Computed values

When the gas-phase dissociation ZnMe(NMe2)⁺ → Zn(NMe2)⁺ + CH3 is calculated with ωB97M-V//ωB97X-D3(BJ) (remark: not checked against measurements; a structure keeps a stray imaginary mode), the ΔE of dissociation at 0 K is 3.21 eV. We ran ωB97M-V//r2SCAN+rVV10 on the etch step (*O)2SiF2 + H2O(g) → (*O)SiF2(OH) + *OH (H2O breaking the Si-O back bond) on amorphous SiO2 with 4.1 OH per nm² (at a site where one Si atom starts bonded to F at 1.58, F at 1.58, O at 1.59, O at 1.61 Å, 1.45 nm² cell) (remark: not checked against measurements; one patch of a glass that a learned potential made; one site of one small amorphous model; the reference surface relaxed to a lower form; the surface is metastable, as it has a lower form) and found that its initial-state adsorption energy E_ads (negative values indicate binding) is -0.39 eV, its product energy with respect to the separated reactants is -0.20 eV and its reaction energy from the separated reactants to the product, at the best site found is -0.36 eV. When the aqueous SiF3-GeH3 + OH⁻ reaction (Si–Ge cleavage, SiGe cluster model) (3 further explicit waters, etchant at 1 mol/L, associative path) is calculated with LC-ωPBE-D3(BJ)/SMD//B3LYP-D4 (remark: this method missed its lab check), the relative Gibbs energy of the pre-reactive complex (25 °C, separated reactants as zero) is 34.7 kJ/mol, the Gibbs free energy at 25 °C of adduct intermediate Int1 referenced to the infinitely separated reactants is 17.5 kJ/mol, the Gibbs energy ΔG of the 2nd intermediate (addition complex) relative to the infinitely separated reactants at 25 °C is -66.5 kJ/mol, the ΔG(separated reactants → Si-Ge cleavage TS3) at 25 °C is 8.5 kJ/mol, the ΔG(INT3) vs. separated reactants (bond broken, new group on the center, 25 °C) is -12.7 kJ/mol and the Gibbs energy of the fourth intermediate relative to the separated reactants (with the bond broken and a new group on the center, 25 °C) is -19.1 kJ/mol. When an In atom (bonded to 6 O; 3.95 Å from the defect) at an O vacancy holding one H (charge +1; as H on metal; the missing O was bonded to 1 In, 1 Ga and 2 Zn; nearest metals Ga at 1.9 Å, In at 2.3 Å, Zn at 2.6 Å, Zn at 3.1 Å and In at 3.6 Å) in amorphous form of InGaZnO4 is calculated with HSE06 on r2SCAN geometries (remark: such values missed their lab check, which had only other elements; a learned potential made the glass; includes a lasting rearrangement of the glass), the ¹¹⁵In NQCC (C_Q) is 112 MHz.